First-principles data

| Crystal | Symmetry | Case | Functional | Remark | Result |
|---|---|---|---|---|---|
| InSe | - | film with its surfaces parallel to the (001) planes, ~9 Å thick, outermost In replaced by Al | DFT (LDA) | - | density of states within about 0.2 eV of the Fermi level 0.511 states/eV per atom |
| Mo$_2$CoNi | I4/mmm, #139 | (100)-oriented surface, film thickness 5.5 Å | DFT-PBEsol | - | density of states within about 0.2 eV of the Fermi level 1.117 states/eV per atom; spin polarisation near the Fermi level -3.94 %; largest spin moment on one atom 0.714 μB |
| VW$_4$Si$_3$ | I4/mcm, #140 | (100)-oriented surface, film thickness 9.6 Å | HSE12s | - | density of states within about 0.2 eV of the Fermi level 0.551 states/eV per atom |
| Ti4Nb2CN5 | C2/m | (100) surface, 9.1 Å film | r2SCAN+D3(BJ) | - | density of states within about 0.2 eV of the Fermi level 0.444 states/eV per atom |
| Rh5Zn4Si | P4/mmm | (110) surface, 4.2 Å film | hybrid DFT (HSE06) | doubtful | density of states within about 0.2 eV of the Fermi level 0.514 states/eV per atom |
| HfNb$_2$MoC$_4$ | C2/m, #12 | (010)-oriented surface, film thickness 6.3 Å | r2SCAN+SOC | - | density of states within about 0.2 eV of the Fermi level 0.400 states/eV per atom |
| GdPt2Si2 | P4/nmm | (100) surface, 4.2 Å film | DFT (r2SCAN) | - | density of states within about 0.2 eV of the Fermi level 0.592 states/eV per atom; spin polarisation near the Fermi level -11.22 %; largest spin moment on one atom 6.827 μB |
| Ag$_5$Cu | P$\bar{3}$m1, #164 | (11$\bar{2}$0)-oriented surface, film thickness 8.5 Å | DFT (r2SCAN) | doubtful | density of states within about 0.2 eV of the Fermi level 0.205 states/eV per atom |